DFT results

[HSE06 hybrid DFT] CaAuMgSi2 (space group I-4m2): ΔEf = -0.5 eV per atom
[SCAN] SrMg2InAl (space group I4mm): ΔEf = -0.3 eV per atom
[DFT (PBEsol)] WRuCoPd (space group Pmmm): ΔEf = 0.0 eV per atom
[HSE06 hybrid DFT] SrHfAu2 (space group P4/mmm): ΔEf = -0.5 eV per atom